DFT results

Crystal  System  Method  Remark  Result
tetragonal (P42/nmc) Hf0.5Zr0.5O2 with Al on 18.8% of the cation sites and compensating vacancies on 4.69% of the O sites  stress-free, one quasi-random Hf13Zr13Al6O61 cell  r2SCAN+rVV10  the tetragonal cell is distorted, and is tetragonal only on average  effective coordination number of aluminum 4.7; mean bond length around Al 1.848 angstrom; effective coordination number of hafnium 6.5; mean bond length around Hf 2.126 angstrom; effective coordination number of zirconium 6.4; mean bond length around Zr 2.133 angstrom
LaAlO3 perovskite  I4/mcm phase, (001) film, biaxial strain of -3%  r2SCAN+rVV10  not checked against measurements  Al effective coordination number 5.9; largest aluminum shift from the ideal position 0.00 angstrom; largest oxygen shift from the ideal position 0.21 angstrom
zinc blende AlN with Sc on 4.17% of the cation sites  stress-free, one quasi-random Al46Sc2N48 cell  r2SCAN+rVV10  -  effective coordination number of aluminum 4.0; mean bond length around Al 1.893 angstrom; effective coordination number of scandium 4.0; mean bond length around Sc 2.047 angstrom; effective coordination number of nitrogen 4.0; mean bond length around N 1.897 angstrom
orthorhombic antipolar HfO2 (space group No. 61, Pbca) containing aluminum on 6.25% of its cation sites and charge-balancing oxygen vacancies on 1.56% of its O sites  in-plane lattice fixed to the polar phase's (001) plane at -3% biaxial strain, most stable orientation of this phase, one Hf30Al2O63 special quasirandom structure  r2SCAN+rVV10  -  effective coordination number of aluminum 5.7; mean bond length around Al 1.957 angstrom; effective coordination number of hafnium 6.7; mean bond length around Hf 2.120 angstrom; effective coordination number of oxygen 3.4; mean bond length around O 2.107 angstrom
wurtzite AlN with Ca on 4.17% of the cation sites and O on 4.17% of the anion sites  stress-free, one quasi-random Al46Ca2N46O2 cell  r2SCAN+rVV10  -  effective coordination number of aluminum 4.0; mean bond length around Al 1.890 angstrom; effective coordination number of calcium 4.0; mean bond length around Ca 2.212 angstrom; effective coordination number of nitrogen 3.9; mean bond length around N 1.892 angstrom
AlN:Sb (16.7 cat%), layered hexagonal structure with the layers fixed flat  no applied stress, one SQS realization with cell contents Al40Sb8N48  r2SCAN+rVV10  -  effective coordination number of aluminum 4.4; mean bond length around Al 1.957 angstrom; effective coordination number of antimony 3.8; mean bond length around Sb 2.170 angstrom; effective coordination number of nitrogen 4.2; mean bond length around N 1.972 angstrom
wurtzite AlN with Sc on 16.7% of the cation sites, with the dopants confined to every second basal plane  stress-free, Al40Sc8N48 cell  r2SCAN+rVV10  -  effective coordination number of aluminum 4.0; mean bond length around Al 1.901 angstrom; effective coordination number of scandium 4.0; mean bond length around Sc 2.050 angstrom; effective coordination number of nitrogen 3.9; mean bond length around N 1.917 angstrom
zinc blende AlN with La on 4.17% of the cation sites  stress-free, one quasi-random Al46La2N48 cell  r2SCAN+rVV10  -  effective coordination number of aluminum 4.0; mean bond length around Al 1.898 angstrom; effective coordination number of lanthanum 4.0; mean bond length around La 2.286 angstrom; effective coordination number of nitrogen 3.9; mean bond length around N 1.900 angstrom
B3-type Al0.67Sc0.33N with Gd at 4.17% cation-site occupancy  no applied stress, one SQS realization with cell contents Al30Sc16Gd2N48  r2SCAN+rVV10  -  effective coordination number of aluminum 4.0; mean bond length around Al 1.916 angstrom; effective coordination number of scandium 4.0; mean bond length around Sc 2.077 angstrom; effective coordination number of gadolinium 4.0; mean bond length around Gd 2.224 angstrom
P42/nmc tetragonal Hf0.5Zr0.5O2, Al on 6.25% of cation sites, compensating O vacancies on 1.56% of O sites  in-plane lattice fixed to the polar phase's (111) plane at -3% biaxial strain, most stable orientation of this phase, one Hf15Zr15Al2O63 special quasirandom structure  r2SCAN+rVV10  the tetragonal cell is distorted, and is tetragonal only on average  effective coordination number of aluminum 4.2; mean bond length around Al 1.846 angstrom; effective coordination number of hafnium 6.2; mean bond length around Hf 2.115 angstrom; effective coordination number of zirconium 6.4; mean bond length around Zr 2.133 angstrom
rock salt AlN with Mg on 8.33% of the cation sites and Hf on 8.33% of the cation sites  stress-free, one quasi-random Al40Mg4Hf4N48 cell  r2SCAN+rVV10  -  effective coordination number of aluminum 5.9; mean bond length around Al 2.038 angstrom; effective coordination number of hafnium 5.9; mean bond length around Hf 2.128 angstrom; effective coordination number of magnesium 5.9; mean bond length around Mg 2.125 angstrom
zinc blende AlN co-doped with 4.17% Sr and 4.17% Sn on the cation sites  no applied stress, one SQS realization with cell contents Al44Sr2Sn2N48  r2SCAN+rVV10  -  effective coordination number of aluminum 4.0; mean bond length around Al 1.899 angstrom; effective coordination number of tin 4.0; mean bond length around Sn 2.053 angstrom; effective coordination number of strontium 4.0; mean bond length around Sr 2.320 angstrom
Al0.67Sc0.33N:In (12.5 cat%), layered hexagonal structure with the layers fixed flat  no applied stress, one SQS realization with cell contents Al26Sc16In6N48  r2SCAN+rVV10  -  effective coordination number of aluminum 4.4; mean bond length around Al 1.979 angstrom; effective coordination number of scandium 4.8; mean bond length around Sc 2.125 angstrom; effective coordination number of indium 4.9; mean bond length around In 2.184 angstrom
AlN:Lu (33.3 cat%), layered hexagonal structure with the layers fixed flat  epitaxially strained to the (0001) plane of the wurtzite phase at +2% biaxial strain, single Al32Lu16N48 SQS  r2SCAN+rVV10  -  effective coordination number of aluminum 3.7; mean bond length around Al 1.905 angstrom; effective coordination number of lutetium 4.5; mean bond length around Lu 2.159 angstrom; effective coordination number of nitrogen 3.6; mean bond length around N 1.961 angstrom
Pca2₁ ZrO2 with 18.8% Al on cation sites, compensated by vacancies on 4.69% of O sites  no applied stress, one SQS realization with cell contents Zr26Al6O61  r2SCAN+rVV10  the polar phase is strongly distorted  effective coordination number of aluminum 4.6; mean bond length around Al 1.855 angstrom; effective coordination number of zirconium 6.4; mean bond length around Zr 2.130 angstrom; effective coordination number of oxygen 3.0; mean bond length around O 2.065 angstrom
wurtzite Al0.67Sc0.33N containing 16.7 at.% gallium relative to total cations  (0001) film, -2% epitaxial strain, one Al24Sc16Ga8N48 SQS supercell  r2SCAN+rVV10  -  effective coordination number of aluminum 4.0; mean bond length around Al 1.891 angstrom; effective coordination number of scandium 4.0; mean bond length around Sc 2.058 angstrom; effective coordination number of gallium 4.0; mean bond length around Ga 1.949 angstrom
wurtzite AlN containing 33.3 at.% scandium relative to total cations  (0001) film, +2% epitaxial strain, one Al32Sc16N48 SQS supercell  r2SCAN+rVV10  -  effective coordination number of aluminum 4.0; mean bond length around Al 1.920 angstrom; effective coordination number of scandium 4.1; mean bond length around Sc 2.096 angstrom; effective coordination number of nitrogen 3.8; mean bond length around N 1.960 angstrom
magnesium and silicon co-doped AlN, hexagonal BN-like polymorph with planarity enforced, 16.7% and 16.7% of cation sites respectively  no applied stress, one SQS realization with cell contents Al32Mg8Si8N48  r2SCAN+rVV10  -  effective coordination number of aluminum 4.6; mean bond length around Al 1.943 angstrom; effective coordination number of magnesium 4.8; mean bond length around Mg 2.058 angstrom; effective coordination number of silicon 4.3; mean bond length around Si 1.826 angstrom
(Zn, Hf)-codoped w-AlN with Zn on 16.7% and Hf on 16.7% of cation sites  (0001) film, -2% epitaxial strain, one Al32Zn8Hf8N48 SQS supercell  r2SCAN+rVV10  -  effective coordination number of aluminum 3.9; mean bond length around Al 1.882 angstrom; effective coordination number of zinc 3.9; mean bond length around Zn 2.017 angstrom; effective coordination number of hafnium 3.9; mean bond length around Hf 2.027 angstrom
Al-doped rutile TiO2 with 2 Al replacing Ti and 2 interstitial Li per 8 formula units  lowest-energy configuration found, zero stress, space group C2  r2SCAN+rVV10  not checked against measurements  Al effective coordination number 5.5; largest aluminum shift from the ideal position 0.17 angstrom; largest oxygen shift from the ideal position 0.15 angstrom; mean bond distance around Li 1.911 angstrom; shortest Li–ligand distance 1.835 angstrom; Li effective coordination number 4.6
wurtzite AlN with Y on 33.3% of the cation sites  (0001) film at -1% biaxial strain, one quasi-random Al32Y16N48 cell  r2SCAN+rVV10  -  effective coordination number of aluminum 3.9; mean bond length around Al 1.915 angstrom; effective coordination number of yttrium 4.0; mean bond length around Y 2.220 angstrom; effective coordination number of nitrogen 3.4; mean bond length around N 1.959 angstrom
wurtzite AlN doped with La (16.7% of all cation sites), with the dopants restricted to alternating c-planes  unstrained Al40La8N48 supercell  r2SCAN+rVV10  -  effective coordination number of aluminum 3.9; mean bond length around Al 1.919 angstrom; effective coordination number of lanthanum 4.0; mean bond length around La 2.307 angstrom; effective coordination number of nitrogen 3.5; mean bond length around N 1.927 angstrom
antipolar Hf0.5Zr0.5O2 (orthorhombic, Pbca, No. 61) with cation-site occupancies of 12.5% Al and 6.25% Si and a compensating O-site vacancy fraction of 3.12%  no applied stress, one SQS realization with cell contents Hf13Zr13Al4Si2O62  r2SCAN+rVV10  -  effective coordination number of aluminum 5.1; mean bond length around Al 1.901 angstrom; effective coordination number of hafnium 6.7; mean bond length around Hf 2.128 angstrom; effective coordination number of zirconium 6.4; mean bond length around Zr 2.132 angstrom
(Ca, Ta)-codoped w-AlN with Ca on 4.17% and Ta on 2.08% of cation sites  no applied stress, one SQS realization with cell contents Al45Ca2TaN48  r2SCAN+rVV10  -  effective coordination number of aluminum 4.0; mean bond length around Al 1.894 angstrom; effective coordination number of calcium 4.0; mean bond length around Ca 2.221 angstrom; effective coordination number of tantalum 4.0; mean bond length around Ta 1.942 angstrom
wurtzite AlN with Mg on 16.7% of the cation sites and Ti on 16.7% of the cation sites  (0001) film at -2% biaxial strain, one quasi-random Al32Mg8Ti8N48 cell  r2SCAN+rVV10  -  effective coordination number of aluminum 3.9; mean bond length around Al 1.878 angstrom; effective coordination number of magnesium 3.9; mean bond length around Mg 2.027 angstrom; effective coordination number of titanium 3.9; mean bond length around Ti 1.906 angstrom
(Li, V)-codoped w-AlN with Li on 8.33% and V on 8.33% of cation sites  no applied stress, one SQS realization with cell contents Al40Li4V4N48  r2SCAN+rVV10  only r2SCAN+rVV10 found the lowest electronic state  effective coordination number of aluminum 3.8; mean bond length around Al 1.880 angstrom; effective coordination number of lithium 3.8; mean bond length around Li 2.027 angstrom; effective coordination number of vanadium 3.8; mean bond length around V 1.832 angstrom
zinc blende AlN with Mg on 25% of the cation sites and Hf on 25% of the cation sites  stress-free, one quasi-random Al24Mg12Hf12N48 cell  r2SCAN+rVV10  -  effective coordination number of aluminum 3.9; mean bond length around Al 1.910 angstrom; effective coordination number of hafnium 4.0; mean bond length around Hf 2.041 angstrom; effective coordination number of magnesium 3.9; mean bond length around Mg 2.077 angstrom
wurtzite Al0.67Sc0.33N with Gd on 2.08% of the cation sites  stress-free, one quasi-random Al31Sc16GdN48 cell  r2SCAN+rVV10  -  effective coordination number of aluminum 4.0; mean bond length around Al 1.910 angstrom; effective coordination number of scandium 4.0; mean bond length around Sc 2.076 angstrom; effective coordination number of gadolinium 3.9; mean bond length around Gd 2.220 angstrom
wurtzite AlN with B on 8.33% of the cation sites and Gd on 8.33% of the cation sites  stress-free, one quasi-random Al40B4Gd4N48 cell  r2SCAN+rVV10  -  effective coordination number of aluminum 4.0; mean bond length around Al 1.897 angstrom; effective coordination number of boron 3.4; mean bond length around B 1.597 angstrom; effective coordination number of gadolinium 4.0; mean bond length around Gd 2.205 angstrom
wurtzite AlN doped with 25% B on the cation sites, with the dopants aligned in continuous columns along the c axis  unstrained Al36B12N48 supercell  r2SCAN+rVV10  -  effective coordination number of aluminum 4.0; mean bond length around Al 1.872 angstrom; effective coordination number of boron 3.8; mean bond length around B 1.633 angstrom; effective coordination number of nitrogen 3.5; mean bond length around N 1.777 angstrom
layered hexagonal (held flat) Al0.83Sc0.17N with compensating vacancies on 4.17% of the cation sites and compensating vacancies on 4.17% of the N sites  no applied stress, one SQS realization with cell contents Al38Sc8N46  r2SCAN+rVV10  -  effective coordination number of aluminum 4.4; mean bond length around Al 1.946 angstrom; effective coordination number of scandium 4.6; mean bond length around Sc 2.083 angstrom; effective coordination number of nitrogen 4.4; mean bond length around N 1.964 angstrom
layered hexagonal (held flat) AlN with Gd on 33.3% of the cation sites  clamped to the wurtzite phase's (0001) plane at -1% biaxial strain, one quasi-random Al32Gd16N48 cell  r2SCAN+rVV10  -  effective coordination number of aluminum 3.4; mean bond length around Al 1.841 angstrom; effective coordination number of gadolinium 4.0; mean bond length around Gd 2.221 angstrom; effective coordination number of nitrogen 2.7; mean bond length around N 1.869 angstrom